With SG4, we obtain for a (100)-oriented SnCa₂O₄ surface [Pbam] (film thickness 14.3 Å) an ionization potential (IP) of 5.39 eV. With r2SCAN+D4, we obtain for a 2D sheet of Ca₂SCl₂ [R3̄m] (3 monolayers) an ionization potential (IP) of 7.38 eV.